Calculated properties

reaction 3 Al(CH3CH(CH2)CH3)3(g) + Ni(CH2CHCH2)Cp(g) → NiAl(s) + Al(CH3CH(CH2)CH3)2Cp(g) + Al(CH3CH(CH2)CH3)2(CH2CHCH2)(g) + 5 CH3C(CH2)CH3(g) + 5/2 H2(g); CCSD(T) with measured sublimation enthalpies and rev-vdW-DF2's formation energy of the solid; 298 K reaction enthalpy 1.56 eV
amorphous In-Ga-Zn oxide (In:Ga:Zn = 1:1:4), O atom (bonded to 2 In and 2 Zn; 3.12 Å from the defect) at an O vacancy holding one H (charge +1; as H on metal; the missing O was bonded to 1 In, 1 Ga and 2 Zn; nearest metals Ga at 1.8 Å, Zn at 2.0 Å, In at 2.5 Å, Zn at 2.6 Å and Ga at 3.2 Å); r2SCAN meta-GGA (remark: not checked against measurements; a learned potential made the glass; without the cell's charged background, about 0.2 eV higher per unit of positive charge; with the core hole its sign may differ); initial-state O 1s core-level shift (CLS) from the mean O binding energy in the defect-free film 0.01 eV; initial-state contribution to the O 1s binding energy shift, referenced to the same atom with no defect present 0.02 eV
clean Ir(111), surface Ir atom (bonded to 9 Ir, and to C of the adsorbate; 0.1 Å above the adsorbate-free surface's top heavy atom) beside reacted MgCp2 (split into C5H5Mg (on Ir) and C5H5 (on Ir)), adsorbate coverage of 0.98 per nm²; r²SCAN+rVV10 (remark: other products may be lower); shortest Ir–Ir bond length 2.67 Å; largest bond length d(Ir–Ir) 2.77 Å; length of the Ir-C bond to the adsorbed species 2.11 Å
amorphous Al2O3 on an amorphous SiO2 substrate, O vacancy (charge +2; 2.9 Å into the amorphous SiO2 from the interface; nearest its centre are O at 2.3 Å, Si at 2.4 Å and O at 2.5 Å) in a stack; PBEsol on HSE06 geometries (remark: atoms' shifts narrowly missed their lab check; one small model of the interface); defect-induced initial-state Si 2p binding-energy shift for one atom 3.8 Å from the defect center (lower-valued of 2 site types at that distance) 0.96 eV; initial-state ΔBE(Si 2p) due to the defect (single atom, higher ΔBE of 2 site types 3.8 Å from defect center) 2.56 eV; defect-induced initial-state Si 2p core-level shift for one atom 3.9 Å from the defect center 1.23 eV; defect-induced initial-state O 1s core-level shift for one atom 3.9 Å from the defect center 0.85 eV; defect-induced initial-state Si 2p core-level shift for one atom 4.0 Å from the defect center 1.53 eV
FE Hf0.5Zr0.5O2(111) (Pca2_1) between (111)-oriented iridium plates with no voltage across them, 6 cation planes thick, ordered alloy, fcc Ir strained to fit the film, abrupt single-domain model, polarization counted from cubic fluorite, with 1/2 N added for each outermost cation at its top interface, polarized toward the top interface; r²SCAN+rVV10 (remark: not checked against measurements); P_⊥ (E = 0, mid-film structure, vs. cubic fluorite) 35.4 μC/cm2; electric flux density D at mid-thickness of the film 35.8 μC/cm2; ε_zz at the film center (relative to bulk at the same in-plane lattice) -0.1 %; avg. out-of-plane polar cation–anion offset (bulk) 0.17 Å
α-cristobalite SiO2(101) with 4.9 single silanols per nm², after adding 2.5 HCl per nm², one impact of a neutral 50 eV Ar atom, incident along the normal, on a line that passes 1.64 Å from O 0.3 Å below the top and 1.97 Å from H at the top, slab at 0 K; r²SCAN molecular dynamics (remark: one trajectory, not a mean); maximum recoil energy E_r,max of Cl slab atoms 0.46 eV; maximum recoil energy E_r,max of H slab atoms 0.94 eV
clean Ta(110), ordered monolayer of the sulfonic acid C18H38O3S (R-SO3H → RSO3* + ½ H2, R = octadecyl); r²SCAN+rVV10 on rev-vdW-DF2 geometries (remark: not checked against measurements; a small difference, which magnifies errors); reaction energy per additional molecule as coverage goes from 3.72 to 4.35 nm⁻² (negative if favourable) -3.7 eV; reaction energy per additional molecule as coverage goes from 4.35 to 5.21 nm⁻² (negative if favourable) -4.2 eV
amorphous InGaZnO4 generated with a cooling rate of 3 K/ps, O atom (bonded to 2 In and 1 Zn; to 3 In and 1 Zn without the defect; 3.40 Å from the defect) at interstitial H (charge +1; as a hydroxyl; nearest metals In at 2.6 Å, In at 2.6 Å, In at 2.6 Å, Zn at 2.7 Å and Zn at 3.0 Å); r2SCAN meta-GGA (remark: not checked against measurements; a learned potential made the glass; without the cell's charged background, about 0.2 eV higher per unit of positive charge; with the core hole its sign may differ); initial-state O 1s core-level shift (CLS) from the mean O binding energy in the defect-free film -0.70 eV; initial-state contribution to the O 1s binding energy shift, referenced to the same atom with no defect present -0.09 eV
3C-SiC (space group F-43m), B-for-C substitution adjacent to a B-for-Si substitution, 3C polytype, charge -1, spin 1/2, about C3v symmetry, nucleus: Si with 4 C at 1.88 to 1.89 Å, 4.79 Å from the atom with the most spin, mean of 3 alike; r²SCAN on HSE06 geometries (remark: the isotropic part lacks core polarization); ²⁹Si isotropic hyperfine coupling constant -1.66 MHz; silicon-29 dipolar hyperfine coupling constant (A∥ − A_iso)/2 -0.62 MHz
amorphous In-Zn oxide (In:Zn = 1:5), O atom (neighbours Zn at 1.86 Å (which has 4 O), Zn at 1.90 Å (4 O), Zn at 1.91 Å (5 O)), defect-free, quenched sample 6, rearranged to a lower form, 1 eV broadening, energy scale calibrated to ZnO's measured peak; r²SCAN with a full core hole (remark: not checked against measurements; a learned potential made the glass); σ_peak (O K-edge absorption, 1st of 3 peaks) 0.91 Mb; O K-edge XAS intensity at the top of peak 2 of 3 (as a cross section) 0.76 Mb; σ_peak (O K-edge XAS, peak 3 of 3) 0.43 Mb
free-standing (100) slab of polar orthorhombic (Pca21) HfO2 with 6 cation layers, polar axis along c, 3 H2O adsorbed on each surface per 25 Å² cell; LDA on r²SCAN+rVV10 geometries (remark: the same calculation in r2SCAN+rVV10 missed its lab check; the bare film is only metastable); binding energy per adsorbed H2O relative to the pristine film (negative for favorable binding) -1.582 eV
ZrN (space group Fm-3m), unsupported Ø 0.62 nm nanowire with [111] axial orientation, made, wire stoichiometry Zr10N10, 20 atoms in the 1D unit cell; PBEsol on rescaled r²SCAN geometries; electronic DOS per atom at the Fermi energy (smearing applied, Fermi energy in the bandgap) 0.151 states/(eV atom)
reaction Si3H8* → SiH3SiH2* + SiH3* on Si-terminated PtSi(011) (axes b < a < c) precovered with 6.3 Cl per nm², 1.58 nm² surface supercell; harmonic transition-state theory on r²SCAN+rVV10//rev-vdW-DF2 (remark: the same calculation in rev-vdW-DF2 missed its lab check on clean surfaces' barriers); log10 of the forward rate constant in s⁻¹ at 200 °C -9.5; log10 of the forward rate constant in s⁻¹ at 300 °C -5.9; log10 of the forward rate constant in s⁻¹ at 400 °C -3.3; common logarithm of the reaction probability per surface collision from the gas phase at 300 °C, layer blocking not included -19.6
amorphous InGaO_x (In/Ga = 1/1), In atom (bonded to 4 O; to 5 O without the defect; 2.20 Å from the defect) at an O vacancy holding one H (charge +1; as H on metal; the missing O was bonded to 2 In and 1 Ga; nearest metals Ga at 1.7 Å, In at 2.2 Å, In at 2.3 Å, In at 3.6 Å and In at 3.7 Å); HSE06 on r²SCAN geometries (remark: such values missed their lab check, which had only other elements; a learned potential made the glass); C_Q(¹¹⁵In) 284 MHz
gaseous BMe2(StBu), name: (tert-butanethiolato)dimethylborane; CCSD(T)//ωB97X-D3(BJ) (remark: not checked against measurements); ionization energy without geometry relaxation 9.26 eV; adiabatic ionization energy (AIE) 8.67 eV
amorphous Ta2O5 bearing 4.7 OH groups per square nanometer, Al atom (in AlCl; bonded to Cl, and to 3 O of the surface) of the adsorbed product of the step O-H* + O-AlMeCl* → (O)2AlCl* + CH4 (earlier: AlMe2Cl monomer binds at O-H and loses Me as CH4), adsorbate coverage of 0.79 per nm²; PBEsol ΔSCF on r²SCAN+rVV10 geometries (remark: not checked against measurements; one small patch, and a learned potential made the glass; the surface is metastable, as it has a lower form; the product may have lower forms); shift in Al 2p3/2 binding energy from that of Al bonded to 2 C and Cl in gas-phase dimethylaluminum chloride (DMAC) -1.34 eV
SiH4/NiSi2(111) (Si termination, CH2CHCH2 precoverage 5.2 nm⁻²), 1.15 nm² surface supercell; rev-vdW-DF2 (remark: this method missed its lab check on clean surfaces; the surface itself rearranges; the layer has a lower arrangement that the search missed; the search may have missed a lower arrangement of the layer); energy of adsorption (negative = exothermic) -0.24 eV; adsorption energy relative to that on the clean surface (positive = destabilized) -0.04 eV
bare p(2×2) buckled-dimer (100) surface of germanium modified by adding 1.6 bromine atoms per square nanometer, recoil ejection of Br from the surface, PKA: outermost Br with 1 Br–Ge bond to the surface, direction: outward normal, cell: 1.28 nm², temperature: 0 K; r²SCAN molecular dynamics (remark: this method missed its lab check on differences between elements' cohesive energies); minimum recoil energy for ejection 3.77 eV; minimum recoil energy for ejection over the removal energy at frozen geometry 1.15
Pt at the coincidence interface of Mo(110) with β-Si3N4(0001), one solute atom per 1.05 nm², matched at 15:2 surface cells, rotated by 19.5°, Si3N4 strained by 3.6% and 1.5%; r2SCAN meta-GGA (remark: this method missed its lab check; an idealized interface, with no sites tried inside the Si3N4; the fracture surfaces are metastable; the parted face has a broken bond, near which the guest sits; includes a transfer of charge that parted faces wouldn't have); Rice-Wang ΔW_sep per solute, solute retained on the cleaved Si3N4 surface (< 0 embrittling) 1.18 eV; ΔW_sep (solute on the Si3N4 fracture surface) 0.18 J/m²
Mo (space group Im-3m), pair of boron and carbon interstitials, periodic simulation cell of 108 sites; PBEsol on rescaled r²SCAN geometries (remark: not checked against measurements; the interaction reaches far, so further shells and periodic images may matter); binding energy of the lowest-energy configuration found (positive = attractive) 0.417 eV
isolated slab with 6 metal-atom layers built from bulk P21/c Hf0.5Zr0.5O2 in the (-111) orientation, Hf/Zr in alternate layers, double-sided adsorption, 2 H2O per side, cell area 44 Å²; one-shot HSE06 on r²SCAN+rVV10 orbitals and geometries (remark: this method missed its lab check; sensitive to the arrangement of H; the k-mesh can miss a band edge); bulk-based ionization potential (IP) of the surface with higher E_vac 7.33 eV; IP (bulk VBM, lower-vacuum-level side) 7.29 eV
MoCl5 adsorbate on the clean (111) surface of aluminum, associative (non-dissociative) adsorption at 0.91 nm⁻²; vdW-DF2 (remark: the slab relaxes otherwise than in r2SCAN+rVV10); min. d(Cl–Al), adsorbate Cl to surface Al 2.29 Å
SiF4 + (CH3)2NNH2 → SiF3NHN(CH3)2 + HF (gas-phase protonolysis); ωB97X-D3(BJ); length of the first reactant's silicon–fluorine bond undergoing reaction 1.57 Å; Si-F Mayer BO (reacting bond, reactant 1) 1.20; Si partial charge in the first reactant (Hirshfeld scheme) 0.69 e; length of the reacting H–N bond in the second reactant 1.01 Å; Mayer's bond order for the reacting hydrogen-nitrogen bond in the second-listed reactant 0.99
indium substituting for silicon near the interface of amorphous SiO2 on amorphous InGaZnO4, model 2, interface 1, depth 5.7 Å into a-SiO2, 4 oxygen neighbors; HSE06 hybrid DFT (remark: one site in one model; this method missed its lab check); vertical charge transition level above the VBM of amorphous InGaZnO4 (charge 0 → -1) 2.25 eV; structural relaxation energy after vertical charging, q = 0 to q = -1 1.79 eV; 1D configuration coordinate offset ΔQ, charge states 0/-1 4.3 amu^½ Å
amorphous GaZnO_x (Ga/Zn = 1/2), Zn atom (bonded to 4 O; 3.78 Å from the defect) at interstitial H (charge -1; as a hydroxyl; nearest metals Ga at 2.4 Å, Ga at 2.5 Å, Zn at 2.8 Å, Ga at 2.8 Å and Zn at 3.3 Å); r2SCAN meta-GGA (remark: such values missed their lab check; a learned potential made the glass; it may ionize in a larger cell; metals trap two of the electrons, and in HSE06 such forms are almost never as stable as charge +1; includes a lasting rearrangement of the glass); ⁶⁷Zn C_Q 17.9 MHz; electric-field-gradient (EFG) asymmetry η 0.59
monoclinic HfO2(001) on amorphous SiO2, Hf atom (bonded to 5 O at 1.97 to 2.29 Å; 1.9 Å from the defect's centre; 1.1 Å into the monoclinic HfO2 from the interface) at an O vacancy (charge +1; spin moment 1 μB; 0.7 Å into the monoclinic HfO2 from the interface) in a stack; HSE06 ΔSCF (remark: atoms' shifts narrowly missed their lab check; one small model of the interface; the mean of any spin-split line; the frozen core made Hf's shifts 21% too large in test molecules); Hf 4f BE shift vs. the same atom without the defect 0.24 eV
amorphous GaZnO_x (Ga/Zn = 2/1), Ga atom (bonded to 4 O; 3.80 Å from the defect) at an O vacancy holding two H (charge +2; as one H on metal and a hydroxyl; the missing O was bonded to 2 Ga and 1 Zn; nearest metals Zn at 1.7 Å, Ga at 1.8 Å, Ga at 3.1 Å, Ga at 3.3 Å and Ga at 3.3 Å); r2SCAN meta-GGA (remark: not checked against measurements; a learned potential made the glass; includes a lasting rearrangement of the glass; without the cell's charged background, about 0.2 eV higher per unit of positive charge; with the core hole its sign may differ); initial-state Ga 1s core-level shift (CLS) from the mean Ga binding energy in the defect-free film 0.63 eV; initial-state contribution to the Ga 1s binding energy shift, referenced to the same atom with no defect present 0.09 eV
Ti2N (space group P4_2/mnm), migration of the Br interstitial, fastest direction: [001], at 1 bar HBr and 1 bar H2, dilute limit, compound formation neglected; r²SCAN+rVV10 + harmonic transition-state theory on rescaled r²SCAN geometries and vibrations (remark: not checked against measurements; the small cell strains the saddle, raising its energy; one saddle of the network is mostly a move of host atoms, with an assumed prefactor; rough, as the barrier is comparable to kT); log₁₀ of the permeability Φ (atoms m⁻¹ s⁻¹) at 100 °C -41.8; log₁₀ of the permeability Φ (atoms m⁻¹ s⁻¹) at 400 °C -15.9; log₁₀ of the permeability Φ (atoms m⁻¹ s⁻¹) at 800 °C -3.8
amorphous In-Ga-Zn oxide (In:Ga:Zn = 2:1:2), hydroxyl's O at interstitial H (charge -1; with two electrons trapped on metals); HSE06 on r²SCAN geometries (remark: such values missed their lab check; a learned potential made the glass; most sites may ionize in a larger cell; some sites aren't minima in HSE06; most sites include a lasting rearrangement of the glass; most sites are probably less stable than at charge +1); mean absolute nuclear quadrupole coupling constant C_Q of oxygen-17 across the 7 sites bonded to 2 indium and 1 zinc neighbours 5.02 MHz; mean absolute nuclear quadrupole coupling constant C_Q of oxygen-17 across the 6 sites bonded to 1 indium and 2 zinc neighbours 5.85 MHz
amorphous GaZnO_x (Ga/Zn = 1/1), Ga atom (bonded to 3 O; to 4 O without the defect; 1.54 Å from the defect) at an O vacancy with one H 3.9 Å away (charge -1; as H on metal; the missing O was bonded to 3 Ga; the metals nearest to the vacant site are Ga at 1.3 Å, Ga at 1.5 Å, Zn at 1.8 Å, Zn at 3.2 Å and Zn at 3.3 Å); r2SCAN meta-GGA (remark: such values missed their lab check; a learned potential made the glass; metals trap two of the electrons); C_Q(⁷¹Ga) 10.2 MHz; electric-field-gradient (EFG) asymmetry η 0.38
aqueous cleavage of the Sn-O bond of Sn(OH)3-OZn(OH)(H2O)2 (a cluster model of an oxide of In, Ga, Zn or Sn, such as IGZO or ITO) by H3PO4, 3 extra explicit H2O, [etchant] = 1 M, incoming ligand coordinates to the metal first; r²SCAN-D4/SMD//B3LYP-D4 (remark: this method missed its lab check; includes the metal's uptake of water; the metal may hold too few waters; forms with a further bridge, which can be much lower, were left out); ΔG of TS1 for Sn-O bond formation at 25 °C with respect to the separate reactants -115.7 kJ/mol; relative free energy ΔG of IM1 at 25 °C (bond still intact, new ligand other than water at the metal centre, separated reactants taken as zero) -172.0 kJ/mol; free energy of intermediate 2, with the bond unbroken and a new non-aqua ligand on the metal centre, relative to the isolated reactants at 25 °C -139.0 kJ/mol; relative Gibbs energy of TS3 (Sn-O scission, 25 °C, separated reactants = 0) -124.8 kJ/mol; relative free energy of the product complex (PC) at 25 °C, with the sum of the isolated reactants set to zero -148.5 kJ/mol
gaseous Ta(SiCl3)Cl4, name: tetrachloro(trichlorosilyl)tantalum; G0W0@ωB97X-D3(BJ)//ωB97X-D3(BJ) (remark: not checked against measurements); electron binding energy of occupied level 13, numbered downward from the highest with degenerate levels taken together 15.3 eV; electron binding energy of occupied level 14, numbered downward from the highest with degenerate levels taken together 17.8 eV; electron binding energy of occupied level 15, numbered downward from the highest with degenerate levels taken together 25.0 eV; electron binding energy of occupied level 16, numbered downward from the highest with degenerate levels taken together 25.6 eV; electron binding energy of occupied level 17, numbered downward from the highest with degenerate levels taken together 26.6 eV